YSc₂N₃ in C2/m, no. 12, substitutional C on the N site (C(N)) (site 2 of 2), 1 of 15 replaced by r²SCAN (remark: doubtful: the moment doesn't fit the electron count, so bands are partly filled on this k-mesh) -> net spin moment of the cell 0.778 μB, largest spin moment on one atom 0.224 μB
β-AlH₃, neutral H monovacancy (V(H)), 64-atom simulation cell by PBEsol (remark: doubtful) -> net spin moment of the cell 1 μB
MoSeS in P-3m1, Sb substituting for Se (site 1 of 2), 8.33% Sb by LDA (remark: doubtful: the moment doesn't fit the electron count, so bands are partly filled on this k-mesh) -> net spin moment of the cell 0.551 μB, largest spin moment on one atom 0.111 μB
GaVC₂ in R3m, no. 160, substitutional W on the vanadium site (W(V)), 1 of 7 replaced by vdW-DF-cx (remark: doubtful) -> net spin moment of the cell 0.003 μB, largest spin moment on one atom 0.001 μB
CaMgFeH6 in F-43m, Al substituting for Fe, 1 in 4 by PBEsol (remark: doubtful) -> net spin moment of the cell 0.407 μB, largest spin moment on one atom 0.095 μB
wurtzite GaN in P6₃mc, no. 186, substitutional Zn on the Ga site (Zn(Ga)), x_Zn = 25% by TASK (remark: doubtful: the moment doesn't fit the electron count, so bands are partly filled on this k-mesh) -> net spin moment of the cell 0.745 μB, largest spin moment on one atom 0.263 μB
ZnSnSi2O7 in C2, Sb substituting for Si, 1 in 6 by PBEsol (remark: doubtful) -> net spin moment of the cell 0.926 μB
CsVBr₃ in P6₃/mmc, no. 194, neutral Cs monovacancy (v(Cs)), 30-atom simulation cell by PBE (remark: not the ground state) -> net spin moment of the cell 17 μB, largest spin moment on one atom 2.750 μB
2H-WSe₂, neutral Se interstitial (Seᵢ), 24-atom supercell at +2.4% (0001) epitaxial strain by optB88-vdW (remark: doubtful) -> net spin moment of the cell 0.206 μB, largest spin moment on one atom 0.089 μB
Al₈P₃As₂Sb₃ in P3m1, no. 156, substitutional Sn on the As site (Sn(As)) (site 2 of 2), 1 of 6 replaced by PBE (remark: doubtful) -> net spin moment of the cell 0.133 μB, largest spin moment on one atom 0.014 μB
In₃GaP₃As in R3m, no. 160, neutral P antisite on the Ga site (P(Ga)), 32-atom simulation cell by PBEsol -> net spin moment of the cell 0.060 μB, largest spin moment on one atom 0.003 μB
Al₄P₃As in R3m, no. 160, substitutional Te on the P site (Te(P)) (site 2 of 3), 1 of 12 replaced by r²SCAN (remark: doubtful: the moment doesn't fit the electron count, so bands are partly filled on this k-mesh) -> net spin moment of the cell 0.629 μB, largest spin moment on one atom 0.017 μB
CdCl₂, neutral Cl monovacancy (V(Cl)) in a sheet, 36-atom simulation cell by PBEsol -> net spin moment of the cell 1 μB, largest spin moment on one atom 0.064 μB
Mn₃BiO₈ in R3̄m, no. 166, substitutional C on the O site (C(O)) (next to 3 Mn), 1 of 16 replaced by BLYP (remark: doubtful: the moment doesn't fit the electron count, so bands are partly filled on this k-mesh) -> net spin moment of the cell 14.21 μB, largest spin moment on one atom 2.577 μB
YScSi₂O₇ in C2, no. 5, substitutional Al on the Si site (Al(Si)), 1 of 6 replaced by r2SCAN+D3(BJ) -> net spin moment of the cell 1 μB, largest spin moment on one atom 0.543 μB
β-NaFeO2-type MgSiN₂, substitutional B on the Si site (B(Si)), x_B = 25% by PBE -> net spin moment of the cell 1 μB, largest spin moment on one atom 0.155 μB
CdZn₃S₃Se in R3m, no. 160, substitutional Sb on the Cd site (Sb(Cd)), 1 of 4 replaced by PBEsol -> net spin moment of the cell 0.998 μB, largest spin moment on one atom 0.237 μB
SiC in I-4m2, B substituting for C, under +0.5% of biaxial strain in the (001) plane, 6.25% B by PBE (remark: doubtful) -> net spin moment of the cell 0.327 μB, largest spin moment on one atom 0.019 μB
InTe in P6₃/mmc, no. 194, substitutional As on the Te site (As(Te)), 1 of 16 replaced by r2SCAN+D3(BJ) (remark: doubtful: the moment doesn't fit the electron count, so bands are partly filled on this k-mesh) -> net spin moment of the cell 0.556 μB, largest spin moment on one atom 0.052 μB
Li₄Nb₃Mn₃Te₂O₁₆ in Cm, no. 8, neutral O monovacancy (V(O)) (site 2 of 12), 28-atom simulation cell by PBEsol (remark: not the ground state; doubtful: the moment doesn't fit the electron count, so bands are partly filled on this k-mesh) -> net spin moment of the cell 14.44 μB, largest spin moment on one atom 4.333 μB
Al₄SiO₈ in C2/m, no. 12, neutral Al monovacancy (V(Al)) (4-fold site), 26-atom simulation cell by PBE+D3(BJ) -> net spin moment of the cell 3 μB, largest spin moment on one atom 0.631 μB
Li₂PdO₂ in Immm, no. 71, substitutional F on the O site (F(O)), 1 of 18 replaced by PBE -> net spin moment of the cell 1 μB, largest spin moment on one atom 0.245 μB
RbPb₂PBr₂ in P6̄m2, no. 187, substitutional Se on the Br site (Se(Br)), x_Se = 12.5% by r²SCAN (remark: doubtful: the moment doesn't fit the electron count, so bands are partly filled on this k-mesh) -> net spin moment of the cell 0.744 μB, largest spin moment on one atom 0.093 μB
InGaSe2 in P-6m2, Zn substituting for In, 1 in 8 by PBE+D3(BJ) (remark: doubtful: the moment doesn't fit the electron count, so bands are partly filled on this k-mesh) -> net spin moment of the cell 0.543 μB, largest spin moment on one atom 0.021 μB